Formula; Space group; System; Functional; Mean radial shift ⟨Δr⟩ of the defect's first neighbours (negative if inward) [angstrom]; Maximum host-atom displacement [angstrom]
Ge11Si; P1, #1; neutral V_Ge (site 11 of 11), 24 atoms/cell; DFT-PBE; -0.160; 0.237